rev-vdW-DF2 gives the reaction Co(iPr-dad)2(g) + Si2H6(g) → CoSi2(s) + 8/3 CH3CCH(g) + 2 CH3CN(g) + C2H4(g) + 2 HCN(g) + 23/3 H2(g) (iPr-dad: 1,4-diisopropyl-1,4-diazabutadiene) (remark: this method missed its lab check, putting depositions too far uphill) an electronic reaction energy of 10.55 eV, a reaction free energy with each gas at 1 bar (200 °C) of -0.52 eV, a reaction free energy with each gas at 1 bar (300 °C) of -2.45 eV and a reaction free energy with each gas at 1 bar (400 °C) of -4.40 eV.

r²SCAN+rVV10//rev-vdW-DF2 gives the reaction 6 AlH3(N(CH3)3)(g) + 1/2 [ScBr3]2(g) → Al3Sc(s) + 3 AlBr(g) + 6 N(CH3)3(g) + 9 H2(g) (remark: this method missed its lab check, putting depositions too far uphill) an electronic reaction energy of 6.12 eV, a reaction free energy with each gas at 1 bar (200 °C) of -1.19 eV, a reaction free energy with each gas at 1 bar (300 °C) of -2.60 eV and a reaction free energy with each gas at 1 bar (400 °C) of -4.03 eV.